Ti2Fe3Al intermetallic (P4/mmm), 57Fe Mössbauer spectroscopy by r²SCAN -> site-averaged ⁵⁷Fe isomer shift δIS referenced to bcc iron -0.12 mm/s
C13H9Fe2NO6S (P-1), 57Fe Mössbauer spectroscopy by r2SCAN+rVV10 -> site-averaged ⁵⁷Fe isomer shift δIS referenced to bcc iron -0.19 mm/s